{"compound": "orthorhombic Ca3FeN3 (001) surface", "space_group": "Cmcm, orthorhombic", "system": "d_slab = 12.4 Å", "method": "r²SCAN", "electron affinity [eV]": 2.96}
{"compound": "MgZrIrAl", "space_group": "F-43m", "system": "(110) surface, 4.5 Å film", "method": "vdW-DF-cx", "electron affinity [eV]": 3.20}
{"compound": "orthorhombic SSeTeZn3 (100) surface", "space_group": "Imm2, orthorhombic", "system": "d_slab = 6.1 Å", "method": "PBEsol", "electron affinity [eV]": 3.79}
{"compound": "orthorhombic Ag2CaSe4Te (110) surface", "space_group": "Imma, orthorhombic", "system": "d_slab = 8.5 Å", "method": "HSE06", "electron affinity [eV]": 4.59}
{"compound": "ordered SnS1.5Te0.5", "system": "two-dimensional structure", "method": "HSE06", "electron affinity [eV]": 5.14}
{"compound": "tetragonal ordered Cd0.8Hg0.2Se (100) surface", "space_group": "I-4m2, tetragonal", "system": "d_slab = 8.6 Å", "method": "HSE06", "electron affinity [eV]": 4.22}
{"compound": "rhombohedral GaSe2Y (11-20) surface", "space_group": "R-3m, rhombohedral", "system": "d_slab = 4.0 Å", "method": "r²SCAN", "electron affinity [eV]": 3.11}
{"compound": "Pt2Se6Sn", "system": "two-dimensional structure", "method": "r²SCAN", "electron affinity [eV]": 4.29}
{"compound": "trigonal Hg2S3TeZn2 (11-20) surface", "space_group": "P3m1, trigonal", "system": "d_slab = 8.1 Å", "method": "r²SCAN", "electron affinity [eV]": 4.17}
{"compound": "monoclinic AuBaScSe3 (010) surface", "space_group": "P21/m, monoclinic", "system": "d_slab = 8.1 Å", "method": "HISS", "electron affinity [eV]": 2.79}
{"compound": "tetragonal Na2PS4Tl (100) surface", "space_group": "I-42m, tetragonal", "system": "d_slab = 7.0 Å", "method": "LDA", "electron affinity [eV]": 3.47}
{"compound": "tetragonal AgLuTe2 (101) surface", "space_group": "P-421m, tetragonal", "system": "d_slab = 7.7 Å", "method": "optPBE-vdW", "electron affinity [eV]": 4.02}
{"compound": "pyrite-type O2Pb (001) surface", "system": "d_slab = 5.4 Å", "method": "HSE06", "electron affinity [eV]": 6.79}
{"compound": "tetragonal AlI4Na (100) surface", "space_group": "I-4, tetragonal", "system": "d_slab = 10.7 Å", "method": "HSE06", "electron affinity [eV]": 2.33}
{"compound": "KHBr2", "space_group": "I4/mcm", "system": "(100) surface, 3.6 Å film", "method": "PBEsol", "electron affinity [eV]": 1.99}
{"compound": "LiCNS", "space_group": "Pnma", "system": "(010) surface, 3.6 Å film", "method": "PBEsol", "electron affinity [eV]": 2.02}
{"compound": "tetragonal LaSiZn (100) surface", "space_group": "I-4m2, tetragonal", "system": "d_slab = 8.5 Å", "method": "LDA", "remark": "doubtful: the k-points may have missed a band edge, or a crossing of bands", "electron affinity [eV]": 3.49}
{"compound": "orthorhombic Br3InMg (010) surface", "space_group": "Pnma, orthorhombic", "system": "d_slab = 3.9 Å", "method": "SOGGA", "electron affinity [eV]": 2.64}
{"compound": "Te2W", "system": "selenium-for-tellurium substitution in a sheet, Se doping level: 4.17%", "method": "HSE06", "electron affinity [eV]": 3.48}
{"compound": "monoclinic Pt2SSe2Te", "space_group": "P21, monoclinic", "system": "two-dimensional structure, 1 layer thick", "method": "HSE12+SOC", "remark": "doubtful", "electron affinity [eV]": 3.67}
{"compound": "rhombohedral CaSb (11-20) surface", "space_group": "R3m, rhombohedral", "system": "d_slab = 4.8 Å", "method": "PBEsol", "electron affinity [eV]": 3.32}
{"compound": "rhombohedral Br3LiSn (11-20) surface", "space_group": "R3c, rhombohedral", "system": "d_slab = 7.2 Å", "method": "rev-vdW-DF2", "electron affinity [eV]": 3.41}
{"compound": "orthorhombic ordered Sn0.25Ge0.75 (001) surface", "space_group": "Cmcm, orthorhombic", "system": "4.2 Å thick hydrogen-passivated film", "method": "PBEsol", "electron affinity [eV]": 3.27}
{"compound": "orthorhombic AuKSe (010) surface", "space_group": "Cmcm, orthorhombic", "system": "d_slab = 4.1 Å", "method": "WC", "electron affinity [eV]": 1.75}